{"compound": "a-SiO₂ with an OH site density of 4.1 sites/nm²", "system": "bis(N,N'-diisopropylacetamidinato)cobalt adsorbed on a full inhibitor layer of (dimethylamino)trimethylsilane (bound by SiMe3(NMe2) + H* → SiC3H9* + C2H7N; 2.8 per nm²), slab cell with a surface area of 1.45 nm²", "method": "transition-state theory on optB88-vdW//r2SCAN+rVV10", "remark": "not checked against measurements; one patch of a glass that a learned potential made; the slab has a lower form; with estimated vibrations", "log10 of the rate coefficient for molecular desorption in s⁻¹ at 150 °C": 7.3, "log10 of the rate coefficient for molecular desorption in s⁻¹ at 250 °C": 9.7, "log10 of the rate coefficient for molecular desorption in s⁻¹ at 350 °C": 11.4}
{"compound": "clean TiN(100) surface", "system": "H2 adsorbed on a full inhibitor layer of 1,3-dimethylimidazol-2-ylidene (bound by IMe → C5H7N2* + ½ H2; 3.4 per nm²), slab cell with a surface area of 1.78 nm²", "method": "transition-state theory on r2SCAN+rVV10", "remark": "this method missed its lab check on layers' densities and losses", "log10 of the rate coefficient for molecular desorption in s⁻¹ at 350 °C": 13.0, "log10 of the rate coefficient for molecular desorption in s⁻¹ at 450 °C": 13.0}
{"compound": "H-passivated Si(110) with a single H bonded to every outermost Si atom", "system": "(cyclopentadienyl)tris(dimethylamido)hafnium adsorbed, slab cell with a surface area of 1.25 nm²", "method": "transition-state theory on ωB97M-V//r2SCAN+rVV10", "remark": "not checked against measurements", "log10 of the rate coefficient for molecular desorption in s⁻¹ at 150 °C": 11.4, "log10 of the rate coefficient for molecular desorption in s⁻¹ at 250 °C": 12.9}
{"compound": "H-capped germanium (100)-(2×1) surface, one H on each atom of the dimers", "system": "tricarbonyl(trimethylenemethane)ruthenium adsorbed, slab cell with a surface area of 1.28 nm²", "method": "transition-state theory on optB88-vdW//r2SCAN+rVV10", "remark": "not checked against measurements", "log10 of the rate coefficient for molecular desorption in s⁻¹ at 150 °C": 11.9, "log10 of the rate coefficient for molecular desorption in s⁻¹ at 250 °C": 12.9}
{"compound": "clean ruthenium (0001) surface", "system": "tricarbonyl(trimethylenemethane)ruthenium adsorbed on a full inhibitor layer of butylamine (bound by BuNH2 → C4H10N* + ½ H2; 2.5 per nm²), slab cell with a surface area of 1.57 nm²", "method": "transition-state theory on rev-vdW-DF2//r2SCAN+rVV10", "remark": "not checked against measurements; it binds more strongly between the inhibitors; with estimated vibrations", "log10 of the rate coefficient for molecular desorption in s⁻¹ at 150 °C": 12.6}
{"compound": "NH₂/NH-terminated amorphous Si₃N₄ (4.3 NH₂/nm², 4.3 NH/nm²)", "system": "MoCl5 adsorbed on a full inhibitor layer of butyltrihydroxysilane (bound by Si(nBu)(OH)3 + NH2* → SiC4H11O3* + NH3; 3.4 per nm²), slab cell with a surface area of 1.16 nm²", "method": "transition-state theory on HSE06-D3(BJ)//r2SCAN+rVV10", "remark": "not checked against measurements; its electronic state is in doubt; one patch of a glass that a learned potential made; the slab has a lower form; with estimated vibrations", "log10 of the rate coefficient for molecular desorption in s⁻¹ at 250 °C": 11.4, "log10 of the rate coefficient for molecular desorption in s⁻¹ at 400 °C": 12.6}
{"compound": "a-HfO₂ with an OH site density of 6.7 sites/nm²", "system": "HfI4 adsorbed on a full inhibitor layer of bis(dimethylamino)dimethylsilane (bound by SiMe2(NMe2)2 + H* → SiC4H12N* + C2H7N; 1.7 per nm²), less one molecule per cell,, slab cell with a surface area of 1.19 nm²", "method": "transition-state theory on ωB97M-V//r2SCAN+rVV10", "remark": "not checked against measurements; one patch of a glass that a learned potential made; with estimated vibrations", "log10 of the rate coefficient for molecular desorption in s⁻¹ at 150 °C": 0.0, "log10 of the rate coefficient for molecular desorption in s⁻¹ at 250 °C": 3.6, "log10 of the rate coefficient for molecular desorption in s⁻¹ at 350 °C": 6.0}
{"compound": "clean tungsten (110) surface", "system": "bis(tert-butylimido)bis(dimethylamido)molybdenum adsorbed on a full inhibitor layer of butanethiol (bound by BuSH → C4H9S* + ½ H2; 6.1 per nm²), less one molecule per cell,, slab cell with a surface area of 1.48 nm²", "method": "transition-state theory on r2SCAN+rVV10", "remark": "not checked against measurements; the reference layer relaxed to a lower form; with estimated vibrations", "log10 of the rate coefficient for molecular desorption in s⁻¹ at 150 °C": 11.9}
{"compound": "amorphous WO3 with 4.1 OH per nm² (a model of tungsten's native oxide), carrying the product of MoO2(acac)2 → MoO2(acac)* + acac*", "system": "H2 adsorbed, slab cell with a surface area of 1.46 nm²", "method": "transition-state theory on ωB97M-V//r2SCAN+rVV10", "remark": "not checked against measurements; one patch of a glass that a learned potential made; the precursor's own reaction is doubtful", "log10 of the rate coefficient for molecular desorption in s⁻¹ at 150 °C": 12.7, "log10 of the rate coefficient for molecular desorption in s⁻¹ at 250 °C": 12.7, "log10 of the rate coefficient for molecular desorption in s⁻¹ at 350 °C": 12.7, "log10 of the rate coefficient for molecular desorption in s⁻¹ at 450 °C": 12.7}
{"compound": "clean copper (111) surface", "system": "HfCl4 adsorbed on a full inhibitor layer of acetic acid (bound by AcOH → C2H3O2* + ½ H2; 6.7 per nm²), slab cell with a surface area of 1.48 nm²", "method": "transition-state theory on optB88-vdW//r2SCAN+rVV10", "remark": "not checked against measurements; the inhibitors move aside, over an unknown barrier; with estimated vibrations", "log10 of the rate coefficient for molecular desorption in s⁻¹ at 250 °C": 8.4, "log10 of the rate coefficient for molecular desorption in s⁻¹ at 350 °C": 9.7}
{"compound": "clean molybdenum (110) surface", "system": "H2 adsorbed on a full inhibitor layer of pivalic acid (bound by tBuCOOH → C5H9O* + O* + ½ H2; 2.6 per nm²), slab cell with a surface area of 1.54 nm²", "method": "transition-state theory on rev-vdW-DF2//r2SCAN+rVV10", "remark": "r2SCAN+rVV10 missed its lab check on layers' densities and losses", "log10 of the rate coefficient for molecular desorption in s⁻¹ at 450 °C": 13.1}
{"compound": "clean platinum (111) surface", "system": "H2O adsorbed on a full inhibitor layer of acetylacetone (enol) (bound by Hacac → C5H7O2* + ½ H2; 2.4 per nm²), slab cell with a surface area of 1.67 nm²", "method": "transition-state theory on rev-vdW-DF2//r2SCAN+rVV10", "remark": "r2SCAN+rVV10 missed its lab check on layers' densities and losses", "log10 of the rate coefficient for molecular desorption in s⁻¹ at 150 °C": 12.7}